{"formula": "Mo₂Nb", "sg": "#227", "xc": "OFR2", "mean density of states in a window of roughly ±0.4 eV centred on E_F [states/eV per atom]": 1.057}
{"formula": "ordered BaSrZn₀.₅Cd₀.₅", "sg": "#38", "xc": "GGA-PBEsol", "mean density of states in a window of roughly ±0.4 eV centred on E_F [states/eV per atom]": 0.917, "modulus of rigidity (Hill average) [GPa]": 11.74, "Hill-averaged Young's modulus [GPa]": 28.81, "highest zone-center phonon frequency of the computed cell [cm⁻¹]": 107.4, "E_mix (ref. Ba₄ZnCd and Sr₄ZnCd, both Cmmm) [meV/atom]": -0.473, "Poisson's ratio (Voigt–Reuss–Hill average)": 0.227}
{"formula": "Ti₆Zr₃CN₂", "sg": "#12", "case": "+1.6% biaxial strain parallel to (001)", "xc": "r²SCAN+SOC", "mean density of states in a window of roughly ±0.4 eV centred on E_F [states/eV per atom]": 0.663, "energy relative to the unstrained structure [meV/atom]": 6.971, "average of the two in-plane principal stresses (tension taken as positive) [GPa]": 4.396}
{"formula": "PdBi₂", "sg": "#12", "xc": "HSEsol", "mean density of states in a window of roughly ±0.4 eV centred on E_F [states/eV per atom]": 0.357}
{"formula": "In₂AuCa", "sg": "#63", "xc": "GGA-PBEsol", "mean density of states in a window of roughly ±0.4 eV centred on E_F [states/eV per atom]": 0.323, "highest zone-center phonon frequency of the computed cell [cm⁻¹]": 180.3}
{"formula": "Hg3Ga3Sb2AsTe3", "sg": "Cm", "xc": "HSE", "mean density of states in a window of roughly ±0.4 eV centred on E_F [states/eV per atom]": 0.043}
{"formula": "MgPd₂Pt₂", "sg": "#71", "xc": "GGA-PBEsol", "remark": "doubtful: it relaxed to a cell whose proportions differ from the given one's by over 8%", "mean density of states in a window of roughly ±0.4 eV centred on E_F [states/eV per atom]": 0.957}
{"formula": "Al₈NiSc₂", "sg": "#123", "xc": "GGA-PBEsol", "mean density of states in a window of roughly ±0.4 eV centred on E_F [states/eV per atom]": 0.320, "modulus of rigidity (Hill average) [GPa]": 74.15, "Hill-averaged Young's modulus [GPa]": 178.0, "second-order elastic constant C11 [GPa]": 206.6, "second-order elastic constant C12 [GPa]": 37.78, "second-order elastic constant C13 [GPa]": 49.44}
{"formula": "Co₂Mo₂W", "sg": "#107", "xc": "GGA-PBEsol", "mean density of states in a window of roughly ±0.4 eV centred on E_F [states/eV per atom]": 1.043, "near-E_F spin polarization [%]": -30.38, "largest on-site spin moment [Bohr magnetons]": 0.839}
{"formula": "V3Te4", "sg": "P63/m", "xc": "r²SCAN+SOC", "mean density of states in a window of roughly ±0.4 eV centred on E_F [states/eV per atom]": 0.615}
{"formula": "Sn₂ReHfS₈", "sg": "#12", "xc": "DFT-LDA", "mean density of states in a window of roughly ±0.4 eV centred on E_F [states/eV per atom]": 0.484}
{"formula": "CoNb₅", "sg": "#123", "xc": "HSEsol", "mean density of states in a window of roughly ±0.4 eV centred on E_F [states/eV per atom]": 0.789}
{"formula": "Ni₂Ta₃", "sg": "#139", "xc": "r²SCAN", "mean density of states in a window of roughly ±0.4 eV centred on E_F [states/eV per atom]": 0.732}
{"formula": "AuAg", "sg": "#51", "xc": "GGA-PBEsol", "mean density of states in a window of roughly ±0.4 eV centred on E_F [states/eV per atom]": 0.279, "highest zone-center phonon frequency of the computed cell [cm⁻¹]": 174.0, "enthalpy of mixing ΔH_mix with respect to pure P63/mmc gold and P63/mmc silver [meV/atom]": -59.03}
{"formula": "Ni₅Ge", "sg": "#10", "xc": "r²SCAN", "remark": "doubtful: the cells may be in different spin or electronic states, so their differences needn't come from the stated change", "mean density of states in a window of roughly ±0.4 eV centred on E_F [states/eV per atom]": 0.857}
{"formula": "Ca2Ag", "sg": "I4/mcm", "xc": "DFT-LDA", "mean density of states in a window of roughly ±0.4 eV centred on E_F [states/eV per atom]": 0.793}